Calculated properties

Compound & Space group & Case & Method & Remark & Result \\
\hline
tetragonal Ta$_2$Ga & I4/mmm & - & DFT-r2SCAN & - & formation energy -0.15 eV per atom \\
Hf4Ni2O & Fd-3m & partner: Mg(0001) & r2SCAN+rVV10 & - & work of adhesion to Mg(0001) by r2SCAN+rVV10 2.69 J/m²; wetting ratio with Mg(0001) by r2SCAN+rVV10 1.90 \\
Pmmn RuB2(001) on P42/mnm MgSb2O6(001) & - & - & r2SCAN+rVV10 with HSE06 band edges & this method failed a lab check: a barrier's change between two metals on one substrate & electron barrier 0.900 eV; hole barrier 2.37 eV \\
tetragonal NaB$_7$C$_2$ & P4/mmm & - & DFT-HSE06 & - & calculated least direct gap 1.43 eV \\
Pm-3n Mo3Si(100) on Fm-3m CaO(100) & - & - & r2SCAN+rVV10 & this method failed a lab check: work of separation & work of separation 1.65 J/m² \\
hexagonal LuYO$_3$ & P6$_3$/mmc & - & DFT-r2SCAN & - & bulk modulus 152 GPa \\
hexagonal AlN (10$\bar{1}$0)/marcasite-type OsSb$_2$ (101) stack, fit 2 & - & - & r2SCAN+rVV10 & - & work of separation 1.62 J/m²; shortest distance across 2.12 Å; interface dipole -0.291 eV \\
β-W (100) on monoclinic InTaO$_4$ (010) & - & - & r2SCAN+rVV10 with HSE06 band edges & this method failed a lab check: a barrier's change between two metals on one substrate & electron barrier 1.56 eV; hole barrier 3.80 eV \\
I41/amd Sn(100) on Fd-3m C(111) & - & - & r2SCAN+rVV10 & - & shortest distance across 2.32 Å \\
cubic Na$_2$S (110) on top of orthorhombic SnS (100), fit 2 & - & - & r2SCAN+rVV10 with HSE06 band edges & - & valence offset (film less substrate) -1.54 eV; conduction offset (film less substrate) 0.820 eV \\
interface between Ni (001) and MgO (110) (rock salt structure) & - & - & r2SCAN+rVV10 with HSE06 band edges & - & electron barrier 3.16 eV \\
cubic TaN (100)/tetragonal LiOH (001) stack & - & - & r2SCAN+rVV10 & this method failed a lab check: work of separation & work of separation 0.531 J/m² \\